Q: What does DFT-PBEsol give for a Bi-for-Sn substitution (Bi_Sn) in monoclinic Ag4Sn2Se5 in C2/m (site fraction 1/6)?
A: The DOS near E_F (about ±0.4 eV) is 0.417 states/eV per atom.

Q: What does DFT-r2SCAN give for Cr substituting for Mn in MnFe3N4 in I-42m (1 in 4) (remark: doubtful: the cells may be in different spin or electronic states, so their differences needn't come from the stated change)?
A: The DOS near E_F (about ±0.4 eV) is 0.540 states/eV per atom, the total spin moment per cell is 9.051 Bohr magnetons and the largest local spin magnetic moment μ_spin is 2.781 Bohr magnetons.

Q: What does DFT-HSE06 give for trigonal Hf3Ta2Ga3 in P-31m?
A: The DOS near E_F (about ±0.4 eV) is 0.350 states/eV per atom.

Q: What does DFT-HSE06 give for Mg5CuZn4 in P4/mmm?
A: The DOS near E_F (about ±0.4 eV) is 0.242 states/eV per atom.

Q: What does DFT (LDA) give for rhombohedral Y3Mn3S8 in R-3m (remark: not the ground state)?
A: The DOS near E_F (about ±0.4 eV) is 0.182 states/eV per atom, the spin polarisation near the Fermi level is 90.19 % and the largest local spin magnetic moment μ_spin is 4.549 Bohr magnetons.

Q: What does DFT-PBEsol give for a Zr-for-La substitution (Zr_La) (next to 4 Al and 4 Mg) in trigonal MgLa3Al2 in P-3m1 (site fraction 1/18)?
A: The DOS near E_F (about ±0.4 eV) is 0.728 states/eV per atom.

Q: What does DFT-r2SCAN give for a Nb-for-In substitution (Nb_In) (site 2 of 2) in tetragonal Ti2In5 in P4/mbm (10% Nb-doped)?
A: The DOS near E_F (about ±0.4 eV) is 0.716 states/eV per atom.

Task: estimate the r2SCAN+rVV10 result for a Hf-for-Ti substitution (Hf_Ti) in NiAs-type titanium(II) selenide (site fraction 1/18).
Answer: DOS near E_F (about ±0.4 eV) 0.624 states/eV per atom